Calculated properties

[MACE-MPA-0 (machine-learned potential)] MnP-type palladium monosilicide, Mn_Pd defect, 1 in every 16 substituted: substitution energy = 0.65 eV
[DFT (LDA)] titanium iron antimonide (Ti2Fe3Sb2) (R3m), Bi_Sb defect (13-fold site), 1 in every 8 substituted (remark: doubtful: it includes the strain energy of another functional's geometry): substitution energy = 1.58 eV
[DFT-r2SCAN] Al4PAs2Sb (Amm2), N substituting for As, 1 in 12: substitution energy = 0.23 eV
[r²SCAN+rVV10] trirutile Ta2VO6, Mn_V defect, 1 in every 4 substituted (remark: not the ground state): substitution energy = 0.74 eV
[DFT-HSE06] yttrium iridium silicide (Y2IrSi2) (C2/m), Mn_Ir defect, 1 in every 6 substituted (remark: doubtful: it includes the strain energy of another functional's geometry): substitution energy = 3.55 eV
[rev-vdW-DF2] strontium metasilicate (Pm-3m), Ge_Si defect, 1 in every 8 substituted (remark: doubtful: it includes the strain energy of another functional's geometry): substitution energy = 3.14 eV
[DFT-r2SCAN] cubic perovskite cesium strontium trifluoride, Ba_Sr defect, 1 in every 8 substituted: substitution energy = 0.72 eV
[DFT-r2SCAN] C1 N4 Nb3 Ta2 (P-6m2), Se_N defect (next to 3 Nb and 3 Ta), 1 in every 16 substituted: substitution energy = 4.10 eV
[r²SCAN+SOC] W2Ir9Pd intermetallic (P4/mmm), Cu_Pd defect, 1 in every 4 substituted (remark: doubtful: it includes the strain energy of another functional's geometry): substitution energy = -0.07 eV
[DFT-r2SCAN] tantalum molybdenum nitride (TaMo7N8) (Cm), C_N defect (site 5 of 6), 1 in every 16 substituted: substitution energy = 1.05 eV
[DFT-PBEsol] baddeleyite-type TaNO, Pt_Ta defect, 1 in every 8 substituted: substitution energy = 8.54 eV
[DFT (LDA)] inverse Heusler Fe2CoSi (F-43m), Ni substituting for Co, 1 in 8 (remark: doubtful: it includes the strain energy of another functional's geometry): substitution energy = 0.37 eV
[SevenNet-0 (machine-learned potential)] lanthanum indium nitride (La9In3N2) (P-3m1), S_N defect, 1 in every 4 substituted: substitution energy = -0.09 eV
[DFT (LDA)] Pb2 S2 Se1 Sn1 (P1), P_Se defect (next to 3 Pb and 3 Sn), 1 in every 6 substituted (remark: doubtful: it includes the strain energy of another functional's geometry): substitution energy = 1.33 eV
[r²SCAN+D3(BJ)] wolframite-type indium orthovanadate (P2/c), Ti_In defect, 1 in every 4 substituted: substitution energy = -3.99 eV
[DFT-HSE06] Zr3Ru4Ga intermetallic (R-3m), Si_Ga defect, 1 in every 4 substituted: substitution energy = -0.39 eV